[LAK on r²SCAN geometries] amorphous multicomponent oxide with In, Ga and Zn cations in a mole ratio of 2:1:1, O atom (bonded to 2 In and 1 Ga; 3.39 Å from the defect) at interstitial H (charge -1; as a hydroxyl; nearest metals Ga at 2.4 Å, Zn at 2.6 Å, Ga at 2.6 Å, Ga at 2.6 Å and In at 2.9 Å) (remark: such values missed their lab check; a learned potential made the glass; the structure isn't a minimum in HSE06; metals trap two of the electrons, and in HSE06 such forms are almost never as stable as charge +1; includes a lasting rearrangement of the glass): C_Q(¹⁷O) = 4.05 MHz